DFT results

| compound | space group | system | theory | remark | result |
|---|---|---|---|---|---|
| amorphous indium zinc oxide with an atomic In:Zn ratio of 1:2 | - | O atom (of a hydroxyl; neighbours Zn at 2.07 Å (which has 4 O), Zn at 2.09 Å (4 O), Zn at 2.20 Å (4 O); H at 0.976 Å; 0.98 Å from the defect) at interstitial H (charge -1; as a hydroxyl; nearest metals Zn at 2.5 Å, Zn at 2.6 Å, Zn at 2.6 Å, In at 2.7 Å and In at 2.7 Å) | HSE06 ΔSCF on r2SCAN geometries | a learned potential made the glass; it may ionize in a larger cell; metals trap two of the electrons, and in HSE06 such forms are almost never as stable as charge +1; includes a lasting rearrangement of the glass; without the cell's charged background, about 0.2 eV higher per unit of positive charge | oxygen 1s core-level binding energy minus its mean value in the film without defects 1.42 eV |
| a-HfO₂/a-In₂O₃ stack | - | O atom (bonded to 2 In at 2.13 to 2.15 Å and 2 Hf at 2.18 to 2.25 Å; 2.3 Å from the defect's centre; 0.3 Å into the amorphous In2O3 from the interface) at an O vacancy (charge +2; 1.3 Å into the amorphous In2O3 from the interface) in a stack | HSE06 ΔSCF | atoms' shifts narrowly missed their lab check; one small model of the interface; includes a wider rearrangement of the stack | ΔBE (O 1s, same atom, with defect minus without) 0.55 eV |
| hafnon (hafnium silicate) | - | Al–Al complex (Al(Si)–Al(Si)), charge 0, atom: O with 1 O at 1.49 Å, 1 Al at 1.85 Å and 1 Hf at 2.12 Å, 1.9 Å from the defect | PBEsol ΔSCF on r2SCAN geometries | such values missed their lab check; less sure, as charge may have moved towards the hole | ΔBE(O 1s) vs. defect-free bulk 2.17 eV |
| α-Al2O3 | R-3c | F on O's site next to La on Al's site, charge +1, atom: O with 3 Al at 1.84 to 1.92 Å and 1 La at 2.47 Å, 2.5 Å from the defect | r2SCAN ΔSCF | such values missed their lab check | ΔBE(O 1s) vs. defect-free bulk -0.05 eV; initial-state O 1s binding-energy shift with respect to the pristine crystal 0.12 eV; ΔE_B(O 1s) due to final-state effects (vs. the pristine host) -0.17 eV |
| a-SiO₂/a-InGaZnO₄ stack | - | O atom (bonded to 1 Ga at 1.82 Å and 2 Zn at 2.00 to 2.05 Å; 2.6 Å from the defect's centre; 6.8 Å into the amorphous InGaZnO4 from the interface) at W on Ga's site with added H (charge +3; spin moment 1 μB; 6.8 Å into the amorphous InGaZnO4 from the interface) in a stack | HSE06 ΔSCF | atoms' shifts narrowly missed their lab check; one small model of the interface; the mean of any spin-split line; includes a wider rearrangement of the stack; an unsure alignment | ΔBE (O 1s, same atom, with defect minus without) 0.73 eV |
| hexagonal lanthana | P3̄m1, trigonal | H–Zr complex (Hᵢ–Zr(La)), charge +2, on the O site with 4 La at 2.37 to 2.45 Å, atom: O with 1 H at 0.99 Å, 5 La at 2.54 to 2.96 Å and 2 O at 2.64 to 2.88 Å, 1.0 Å from the defect | PBEsol ΔSCF on r2SCAN geometries | such values missed their lab check | O 1s core-level shift relative to the same site in the perfect crystal 2.20 eV; O 1s core-level binding energy shift relative to the average over O sites in the perfect crystal 1.95 eV |
| amorphous In-Ga-Zn oxide (In:Ga:Zn = 10:1:1) | - | O atom (of those within 4 Å) whose 1s level changes most at an O vacancy (charge +2) | r2SCAN ΔSCF | not checked against measurements; a learned potential made the glass; without the cell's charged background, about 0.2 eV higher per unit of positive charge; some sites aren't minima in HSE06; some sites include a lasting rearrangement of the glass | mean shift in O 1s core-electron binding energy (ΔCEBE) across the 10 sites whose first coordination shell is 4 In, measured from the O average in the defect-free film 0.28 eV |
| amorphous SiO2 with 4.1 OH per nm² | - | O atom (in C3H7O2V; bonded to C and V; accepting an H bond from O) of the adsorbed product of the step O-H* + O-VO(OiPr)2* → (O)2VO(OiPr)* + iPrOH (earlier: VO(OiPr)3 binds at O-H and loses OiPr as iPrOH), coverage 0.69 per nm² | HSE06 ΔSCF on r2SCAN+rVV10 geometries | not checked against measurements; one small patch, and a learned potential made the glass; the surface is metastable, as it has a lower form; the product may have lower forms | core-level O 1s binding-energy shift (relative to O bonded to C and V in gaseous VO(OiPr)3) 1.16 eV |
| hydroxylated (0001) slab of wurtzite ZnO (bridging OH: 5.6 nm⁻²) | - | O atom (in C2H6InO; bonded to H and In, and to Zn of the surface) of the adsorbed product of the step O-InEt2* + H2O → O-InEt(OH)* + C2H6 (earlier: InEt3 binds at O-H and loses Et as C2H6), at a coverage of 0.92/nm² | PBEsol ΔSCF on r2SCAN+rVV10 geometries | not checked against measurements; the slab has an unscreened polarization field; the product may have lower forms | O 1s core-level shift with respect to O bound to 2 H atoms in gaseous H₂O -5.25 eV |
| a-HfO₂/a-Al₂O₃ stack | - | O atom (bonded to 2 Al at 1.75 to 1.76 Å and 1 Hf at 2.11 Å; 2.4 Å from the defect's centre; 0.9 Å into the amorphous Al2O3 from the interface) at interstitial H (charge -1; 0.1 Å into the amorphous HfO2 from the interface) in a stack | PBEsol ΔSCF on HSE06 geometries | atoms' shifts narrowly missed their lab check; one small model of the interface; includes a wider rearrangement of the stack | O 1s BE shift (reference: mean peak position inside the amorphous Al₂O₃, defect absent) 0.12 eV; initial-state contribution to the O 1s core-level shift relative to the mean line position inside defect-free amorphous Al₂O₃ 0.21 eV; final-state relaxation component of the oxygen 1s photoemission shift from the average line inside the amorphous Al₂O₃ before the defect is introduced -0.09 eV |